First-principles data

F⁻ formation from gaseous WF3(OH) by electron-induced ion-pair dissociation, leaving WF2(OH)⁺
functional: B2GP-PLYP-D3(BJ)//ωB97X-D3(BJ)
remark: not checked against measurements; a ground state's spin is unsure
thermodynamic threshold (T = 0 K): 9.82 eV

gas-phase dissociative attachment (e + BCl2(NCO) → NCO + BCl2⁻)
functional: ωB97M-V//ωB97X-D3(BJ)
remark: not checked against measurements
thermodynamic threshold (T = 0 K): 4.32 eV

gas-phase dissociative electron attachment e⁻ + SiHMe2 → SiHMe + CH3⁻
functional: r²SCAN-D4//ωB97X-D3(BJ)
remark: not checked against measurements
thermodynamic threshold (T = 0 K): 3.00 eV

gas-phase dissociative ionization e⁻ + AlCpH → AlCp + H⁺ + 2 e⁻
functional: PBE0-D3(BJ)//ωB97X-D3(BJ)
remark: not checked against measurements
thermodynamic threshold (T = 0 K): 14.84 eV

electron-impact dissociative attachment of CClBr3 gas forming CClBr2 and Br⁻
functional: CCSD(T)//ωB97X-D3(BJ)
remark: not checked against measurements
thermodynamic threshold (T = 0 K): -1.00 eV

gas-phase dissociative ionization e⁻ + GeCl2(SMe2) → GeCl(SMe2) + Cl⁺ + 2 e⁻
functional: ωB97M-V//ωB97X-D3(BJ)
remark: not checked against measurements
thermodynamic threshold (T = 0 K): 17.04 eV

gas-phase dissociative ionization e⁻ + InCl2(dmae) → InCl2⁺ + dmae + 2 e⁻, dmae: 2-dimethylaminoethoxo
functional: r²SCAN-D4//ωB97X-D3(BJ)
remark: not checked against measurements
thermodynamic threshold (T = 0 K): 11.81 eV

gas-phase dissociative ionization e⁻ + RuCpEt(CO)2 → RuCpEt(CO) + CO⁺ + 2 e⁻
functional: r²SCAN-D4//ωB97X-D3(BJ)
remark: not checked against measurements
thermodynamic threshold (T = 0 K): 15.62 eV

the gas-phase dissociative ionization e⁻ + As(iPr)Cl2 → AsCl2 + iPr⁺ + 2 e⁻
functional: B2GP-PLYP-D3(BJ)//ωB97X-D3(BJ)
remark: not checked against measurements
thermodynamic threshold (T = 0 K): 9.83 eV

gas-phase ion-pair formation e⁻ + Zn(OH)(Me-amd) → Zn(OH)⁻ + Me-amd⁺ (rearranged) + e⁻, Me-amd: N,N'-dimethylacetamidinato
functional: r²SCAN-D4//ωB97X-D3(BJ)
remark: not checked against measurements
thermodynamic threshold (T = 0 K): 10.22 eV

the gas-phase ion-pair formation e⁻ + S2Cl2 → SCl⁺ + SCl⁻ + e⁻, parent molecule: disulfur dichloride
functional: PBE0-D3(BJ)//ωB97X-D3(BJ)
remark: not checked against measurements
thermodynamic threshold (T = 0 K): 9.85 eV

the gas-phase dissociative ionization e⁻ + CFBr3 → CBr3⁺ + F + 2 e⁻
functional: CCSD(T)//ωB97X-D3(BJ)
thermodynamic threshold (T = 0 K): 12.23 eV

dissociative electron attachment to gas-phase YCl3 yielding YCl2⁻ + Cl
functional: B2GP-PLYP-D3(BJ)//ωB97X-D3(BJ)
remark: not checked against measurements
thermodynamic threshold (T = 0 K): 3.71 eV

dissociative electron attachment to gas-phase GeH2(OH)2 yielding GeH(OH)2⁻ + H
functional: CCSD(T)//ωB97X-D3(BJ)
remark: not checked against measurements
thermodynamic threshold (T = 0 K): 1.63 eV

the gas-phase dissociative ionization e⁻ + CrOCl → CrO⁺ + Cl + 2 e⁻
functional: PBE0-D3(BJ)//ωB97X-D3(BJ)
remark: not checked against measurements
thermodynamic threshold (T = 0 K): 12.48 eV

gas-phase dissociative attachment (e + Ni(C2H4)(CO) → CO + Ni(C2H4)⁻)
functional: B2GP-PLYP-D3(BJ)//ωB97X-D3(BJ)
remark: not checked against measurements
thermodynamic threshold (T = 0 K): 2.64 eV

gas-phase ion-pair formation e⁻ + Ru(C6H6)(cod) → Ru(cod)⁻ + C6H6⁺ + e⁻, cod: 1,5-cyclooctadiene
functional: B2GP-PLYP-D3(BJ)//ωB97X-D3(BJ)
remark: not checked against measurements
thermodynamic threshold (T = 0 K): 11.87 eV

gas-phase dissociative electron attachment e⁻ + Hf(MeCp)2Me(OMe) → Hf(MeCp)Me(OMe)⁻ + MeCp
functional: ωB97M-V//ωB97X-D3(BJ)
remark: not checked against measurements
thermodynamic threshold (T = 0 K): 4.03 eV

dissociative electron attachment to gas-phase MnF3 yielding MnF2⁻ + F
functional: ωB97M-V//ωB97X-D3(BJ)
remark: not checked against measurements
thermodynamic threshold (T = 0 K): 1.91 eV

gas-phase dissociative ionization e⁻ + WOF4(NHMe2) → WOF3(NHMe2)⁺ + F + 2 e⁻
functional: PBE0-D3(BJ)//ωB97X-D3(BJ)
remark: not checked against measurements
thermodynamic threshold (T = 0 K): 11.98 eV

electron-impact dissociative attachment of GeFBr3 gas forming GeBr3 and F⁻
functional: CCSD(T)//ωB97X-D3(BJ)
remark: not checked against measurements
thermodynamic threshold (T = 0 K): 1.71 eV

dissociative electron attachment to gas-phase SnHBr2 yielding SnBr2⁻ + H
functional: r²SCAN-D4//ωB97X-D3(BJ)
remark: not checked against measurements
thermodynamic threshold (T = 0 K): -0.59 eV

gas-phase dissociative electron attachment e⁻ + GaHMeCl → GaMeCl⁻ + H
functional: B2GP-PLYP-D3(BJ)//ωB97X-D3(BJ)
remark: not checked against measurements
thermodynamic threshold (T = 0 K): 1.41 eV

gas-phase dissociative electron attachment e⁻ + RuMe3 → RuMe2⁻ + CH3
functional: PBE0-D3(BJ)//ωB97X-D3(BJ)
remark: not checked against measurements; a ground state's spin is unsure
thermodynamic threshold (T = 0 K): 1.60 eV